Simulation summary

CdAg3SbSi2Se5 in P1, nonmagnetic calculation; r2SCAN+rVV10; density ρ: 5.44 g/cm^3; atomisation energy per atom: 3.32 eV/atom
Mg7Zn4GeO12 in P3m1; r2SCANh; formation energy: -2.26 eV/atom
Ca3NiZr4As8O32 in Fmm2; B3LYP (remark: the magnetic order is undecided); net magnetic moment μ: 0.04 μB per atom
In2Ni3Se2 shandite; r2SCAN; shear modulus: 34 GPa; E: 90 GPa